DFT results

8-formula-unit perovskite BaZrO3 cell containing 2 Na in place of Ba and 1 vacant O site, lowest-total-energy arrangement found, relaxed lattice and positions, Pmm2, c ≥ b ≥ a in pseudocubic axes
functional: GGA-PBEsol
remark: not checked against measurements; the cell is polar, so this may be a frozen ferroelectric's response; includes local shifts around the defects
ionic contribution to the polarization based on formal charges: 3.4 μC cm⁻²

clean cubic TaN(100) in a distorted geometry, surface Ta atom (bonded to H and 5 N; 0.6 Å below the adsorbate-free surface's top heavy atom) beside intact adsorbed SiH(NMe2)3, at a coverage of 0.65/nm²
functional: r²SCAN ΔSCF on r²SCAN+rVV10 geometries
remark: its lab check passed, but had no case like this; the thin slab distorts; the surface is metastable, as it has a lower form; the slab is probably too thin, so it may be 0.4 eV off; its calibration, in a metal, may not carry over
EB(Ta 4f7/2) (EF = 0, calibrated to one experimental line): 23.85 eV